Calculated properties

According to r²SCAN+rVV10, KAgPS₃ [C2/m] has an energy separation between the two highest valence bands of 0.45 eV.

According to r²SCAN+rVV10, ReCl₃ [R-3m] has an energy separation between the two highest valence bands of 0.00 eV.